Calculated properties

compound & symmetry & system & functional & E$_{vac}$ − E$_{CBM}$ [eV] \\
\hline
NbS$_2$Cl$_2$ & C2/m, #12 & (110)-oriented surface, Cl-terminated, with S beneath, from the bulk band edges & DFT-HSE06 & 4.3 \\